Q: What does DFT-PBE give for orthorhombic GeHfO4 (space group Cmmm) (in the unit cell of GeTiO4) (remark: without LO-TO splitting)?
A: The highest optical phonon frequency at Γ is 888 1/cm.

Q: What does DFT (LDA) give for HgZnS2 (space group P-6m2) (remark: without LO-TO splitting)?
A: The highest optical phonon frequency at Γ is 304 1/cm.

Q: What does DFT-PBEsol give for YSc2InN4 (space group R-3m) (-3.6% uniaxial strain along [0001], other dimensions held) (remark: without LO-TO splitting)?
A: The highest optical phonon frequency at Γ is 629 1/cm.

Q: What does MACE-MPA-0 (machine-learned potential) give for tetragonal K2CoNiF6 (space group P4/mmm) (remark: without LO-TO splitting)?
A: The highest optical phonon frequency at Γ is 376 1/cm.

Task: estimate the DFT-PBE result for trigonal MgCd3Se2Te2 (space group P3m1) (remark: without LO-TO splitting).
Answer: highest optical phonon frequency at Γ 241 1/cm

Task: estimate the DFT-PBEsol result for rhombohedral Ge3Sn3N8 (space group R-3m) (remark: without LO-TO splitting).
Answer: highest optical phonon frequency at Γ 751 1/cm

Task: estimate the rigid-ion Morse (force field) result for orthorhombic TiSn3O8 (space group Immm) (-4.5% strain applied along the [100] axis) (remark: without LO-TO splitting).
Answer: highest optical phonon frequency at Γ 890 1/cm

Task: estimate the DFT-PBEsol result for trigonal Cd2SbCl (space group P3m1) (remark: without LO-TO splitting).
Answer: highest optical phonon frequency at Γ 203 1/cm